DFT results

scandium sesquisulfide (Sc2S3) (space group Fddd), germanium on the sulfur site (Ge_{S}) (site 2 of 2), 1-in-24 replacement | PBEsol | net spin moment of the cell 1.966 μB | largest spin moment on one atom 0.582 μB
wolframite-type GaTaO4 (space group P2/c), Pd substituting for Ta, 1 in 4 | r2SCAN+D3(BJ) | net spin moment of the cell 1 μB | largest spin moment on one atom 0.259 μB
InGaAl2O6 (space group R3m), Zn substituting for Ga, 1 in 4 | r2SCAN+rVV10 | net spin moment of the cell 1 μB | largest spin moment on one atom 0.374 μB
NaLiTe (space group Pnma), Br substituting for Te, 1 in 8 | r2SCANh (remark: doubtful) | net spin moment of the cell 0.500 μB | largest spin moment on one atom 0.009 μB
Ta4V2C3 (space group P3m1), manganese on the tantalum site (Mn_{Ta}) (site 3 of 4), 1-in-16 replacement | r2SCAN (remark: doubtful) | net spin moment of the cell 2.471 μB
Y3InO6 (space group R-3), Hg substituting for In (site 2 of 2), 1 in 4 | LDA | net spin moment of the cell 1 μB | largest spin moment on one atom 0.159 μB
Hf4Cr2CN5 (space group P-3m1), neutral hafnium antisite on the chromium site (Hf_{Cr}), calculated in a cell of 48 atoms | HSE12s | net spin moment of the cell 19.96 μB | largest spin moment on one atom 2.800 μB
GeS2 (space group Fdd2), In substituting for Ge (site 1 of 2), 1 in 12 | r2SCAN+D3(BJ) | net spin moment of the cell 0.997 μB | largest spin moment on one atom 0.099 μB
hcp Co (space group P63/mmc), Hf substituting for Co, 1 in 36 | r2SCAN (remark: doubtful) | net spin moment of the cell 59.49 μB
Zn3STe2 (space group P63mc), neutral H interstitial, 36-atom cell | PBEsol (remark: doubtful: the moment doesn't fit the electron count, so bands are partly filled on this k-mesh) | net spin moment of the cell 0.875 μB | largest spin moment on one atom 0.086 μB
K2PdF3Cl (space group Amm2), copper on the palladium site (Cu_{Pd}), 1-in-4 replacement | r2SCAN | net spin moment of the cell 1 μB | largest spin moment on one atom 0.698 μB
CsH6AsC2Se2 (space group C2/c), neutral cesium vacancy (V_{Cs}), calculated in a cell of 48 atoms | r2SCAN+rVV10 | net spin moment of the cell 0.998 μB | largest spin moment on one atom 0.101 μB
KAgCl3 (space group C2/c), neutral Ag vacancy, 30-atom cell | PBE0-1/3 (remark: doubtful) | net spin moment of the cell 1 μB | largest spin moment on one atom 0.321 μB
cubic strontium titanium oxide (space group Pm-3m), iridium on the titanium site (Ir_{Ti}), 1-in-8 replacement | PBEsol | net spin moment of the cell 1 μB | largest spin moment on one atom 0.479 μB
aluminium nitride (AlN) (space group F-43m), gold on the aluminum site (Au_{Al}), 1-in-16 replacement | PBEsol | net spin moment of the cell 2 μB | largest spin moment on one atom 0.428 μB
YZnAsO (space group R-3m), neutral yttrium vacancy (V_{Y}), calculated in a cell of 32 atoms | PBEsol (remark: doubtful) | net spin moment of the cell 0.187 μB | largest spin moment on one atom 0.013 μB